DFT results

With SOGGA, we obtain for Hf substituting for Ti in TiNi2Si6 (P-3m1) (1 in 4) a DOS near EF (about ±0.4 eV) of 0.375 states/eV per atom.
With r2SCAN meta-GGA, we obtain for the V_{Hf}[0] defect (next to 3 C) in Hf8Al2C3N3 (P-3m1) (48-site supercell) a DOS near EF (about ±0.4 eV) of 0.279 states/eV per atom.
Calculations on CaRh4P3 (calcium rhodium phosphide) (P4/mmm) with r2SCAN meta-GGA yield a DOS near EF (about ±0.4 eV) of 0.357 states/eV per atom.
Calculations on the Mo_{Ru} defect (site 2 of 3) in intermetallic Ru5NiAl6 (P4/mmm) (1/20 substitution) with mBEEF yield a DOS near EF (about ±0.4 eV) of 0.558 states/eV per atom.
With AM05, we obtain for B8 aluminum arsenide a DOS near EF (about ±0.4 eV) of 0.228 states/eV per atom.
With MVS, we obtain for the V_{Nb}[0] defect in intermetallic Ta2NbRu (Fm-3m) (32-site supercell) a DOS near EF (about ±0.4 eV) of 0.654 states/eV per atom.
With r2SCAN+SOC, we obtain for intermetallic Au2Al (Pnma) a DOS near EF (about ±0.4 eV) of 0.215 states/eV per atom.
Calculations on the V_{Ni}[0] defect (next to 3 Ge) in La2Ni2GeSi (P-6m2) (24-site supercell) with DFT (PBEsol) yield a DOS near EF (about ±0.4 eV) of 0.899 states/eV per atom.
With DFT (PBEsol), we obtain for the Hg_{Ga} defect in intermetallic Co3GaAl2 (P4/mmm) (1/4 substitution) a DOS near EF (about ±0.4 eV) of 0.535 states/eV per atom.
With TM, we obtain for intermetallic CrMn2Ni5 (I4/mmm) (remark: doubtful) a DOS near EF (about ±0.4 eV) of 0.791 states/eV per atom, a near-EF spin polarization of -2.96 % and a maximum local spin moment of 3.047 μB.
Calculations on the Zr_{La} defect in intermetallic LaCoIn5 (P4/mmm) (1/4 substitution) with HSE06 hybrid DFT yield a DOS near EF (about ±0.4 eV) of 0.344 states/eV per atom.
With r2SCAN meta-GGA, we obtain for Ba5Al5Si (barium aluminum silicide) (P-6m2) a DOS near EF (about ±0.4 eV) of 0.436 states/eV per atom.
Calculations on intermetallic Mg9AgIn2 (P4/mmm) with HSE06 hybrid DFT yield a DOS near EF (about ±0.4 eV) of 0.366 states/eV per atom.
With HSE06 hybrid DFT, we obtain for the Zn_{Pt}[0] defect in intermetallic Y2PtZn5 (P21/m) (32-site supercell) a DOS near EF (about ±0.4 eV) of 0.415 states/eV per atom.
Calculations on Nb5Te4 (I4/m) with WC yield a DOS near EF (about ±0.4 eV) of 0.649 states/eV per atom.
Calculations on the Au_{Ag} defect (site 2 of 5) in intermetallic SrLaAg10 (Pmmm) (1/20 substitution) with r2SCAN+SOC yield a DOS near EF (about ±0.4 eV) of 0.476 states/eV per atom.
With MS-PBEl, we obtain for a neutral Ti vacancy (6-fold site) in Ba2Ti5O9 (P4/mmm) (32-atom cell) a DOS near EF (about ±0.4 eV) of 0.295 states/eV per atom.
With DFT (PBEsol), we obtain for ScAuGa (P-62m) a DOS near EF (about ±0.4 eV) of 0.345 states/eV per atom, a polycrystalline shear modulus in the Voigt-Reuss-Hill approximation of 61.97 GPa, a polycrystalline Young's modulus (Hill) of 158.0 GPa, a C11 of 208.9 GPa, a C12 of 75.98 GPa and a C13 of 88.31 GPa.
With HSE06 hybrid DFT, we obtain for the Cd_{Ti} defect in intermetallic Ti2Ag (I4/mmm) (1/18 substitution) a DOS near EF (about ±0.4 eV) of 0.431 states/eV per atom.
With r2SCAN meta-GGA, we obtain for the B_{C} defect in Cr5Ge3C (P63/mcm) (doped with 16.7% boron) a DOS near EF (about ±0.4 eV) of 0.642 states/eV per atom and a near-EF spin polarization of 21.84 %.
With BEEF-vdW, we obtain for intermetallic Ca6MgGa (I4/mmm) a DOS near EF (about ±0.4 eV) of 0.897 states/eV per atom.
With HSE06 hybrid DFT, we obtain for intermetallic Pd2Ni2AgIn5 (P3m1) a DOS near EF (about ±0.4 eV) of 0.323 states/eV per atom.
Calculations on the Hf_{V}[0] defect (site 2 of 3) in HfNb2V3N6 (hafnium niobium vanadium nitride) (P3m1) (48-site supercell) with OFR2 (remark: doubtful: the average over energy may be far from the value at the Fermi level itself, and can even change the other way) yield a DOS near EF (about ±0.4 eV) of 0.364 states/eV per atom.
With DFT (PBEsol), we obtain for a neutral Ni vacancy (site 2 of 3) in TaRhNi2 (Amm2) (32-atom cell) a DOS near EF (about ±0.4 eV) of 0.488 states/eV per atom.
With DFT-LDA, we obtain for the Ga_{Sn} defect in InSnSb (indium tin antimonide) (P3m1) (doped with 11.1% gallium) a DOS near EF (about ±0.4 eV) of 0.430 states/eV per atom.
Calculations on intermetallic IrCo7 (Fm-3m) with HISS yield a DOS near EF (about ±0.4 eV) of 0.225 states/eV per atom, a near-EF spin polarization of -31.49 % and a maximum local spin moment of 2.161 μB.
With MS0, we obtain for 1T-HfTe2 (P-3m1) (remark: doubtful) a DOS near EF (about ±0.4 eV) of 0.225 states/eV per atom.
With r2SCAN meta-GGA, we obtain for YB (Cmcm) a DOS near EF (about ±0.4 eV) of 0.630 states/eV per atom.
With r2SCAN+D3(BJ), we obtain for the Ca_{Pd}[0] defect in intermetallic Ca3Pd2 (R-3) (30-site supercell) a DOS near EF (about ±0.4 eV) of 0.478 states/eV per atom.
Calculations on the Si_{Se} defect (site 4 of 4) in 4H-niobium diselenide (P-6m2) (doped with 12.5% silicon) with optB88-vdW yield a DOS near EF (about ±0.4 eV) of 0.642 states/eV per atom.
Calculations on vanadium replacing W in tungsten digermanide (WGe2) (I4/mmm) (1/9 substitution) with r2SCAN+D3(BJ)-ATM yield a DOS near EF (about ±0.4 eV) of 0.254 states/eV per atom.
With DFT (PBEsol), we obtain for Ti3Ni2Si3 (titanium nickel silicide) (Cmcm) a DOS near EF (about ±0.4 eV) of 0.656 states/eV per atom.